Computed values

Formula & Symmetry & Case & Theory & Remark & Result \\
\hline
rock-salt ScS & Fm-3m, cubic & cobalt incorporated on the scandium sublattice (CoSc), 1 in 16 & mBEEF & - & DOS near E_F (about ±0.4 eV) 0.510 states/eV per atom \\
MnAu6Ag2 & C2/m, monoclinic & - & LDA & - & magnetic moment 0.5 μB/atom \\
Ni3Au5 & Cmmm, orthorhombic & silver incorporated on the nickel sublattice (AgNi) (next to 8 Au and 4 Ni), 1 in 12 & PBEsol & doubtful & net magnetic moment of the simulation cell (spin only) 0.000 μ_B \\
Ta2W2S7Te & P3m1, trigonal & - & r2SCAN+D3(BJ) & - & lattice parameter a 3.287 Å; c 25.07 Å \\
Y2IrNi & Fm-3m, cubic & - & r2SCAN & - & formation energy per atom -0.6 eV atom⁻¹ \\
FeCoNi2 & Pm, monoclinic & - & r2SCAN+rVV10 & - & magnetic moment 1.5 μB/atom \\
InAlPSb & P3m1 & Bi substituting for Sb (next to 1 Al and 3 In), 1 in 18 & r2SCAN50 & - & calculated largest eigenvalue gap in the neighborhood of the Fermi level 2.733 eV; calculated electronic gap between occupied and empty levels 2.733 eV \\
MgSc3Ir2 & P4/mmm, tetragonal & calcium incorporated on the magnesium sublattice (CaMg), 1 in 4 & HSEsol & - & DOS near E_F (about ±0.4 eV) 0.350 states/eV per atom \\
Ca2Pt2Cd & Immm, orthorhombic & (010) facet, 8.7 Å film & PBEsol & - & surface energy γ 1.2 J/m^2 \\
PtCu3 & I4/mmm, tetragonal & (100) facet, 3.7 Å film & PBEsol & - & surface energy γ 2.0 J/m^2 \\
Mg3CuAl3Ge2 & P-62m, hexagonal & (10-10) facet, 5.8 Å film & r2SCAN & - & average distance from each atom to its closest neighbor 2.625 Å; film thickness measured between the outermost atomic centers 4.411 Å; minimum distance between any two atoms 2.568 Å \\
Sr2Mn4Si3Ge & Amm2, orthorhombic & - & SevenNet-l3i5 (machine-learned potential) & doubtful: it relaxed to a cell whose proportions differ from the given one's by over 8% & formation energy per atom -0.4 eV atom⁻¹ \\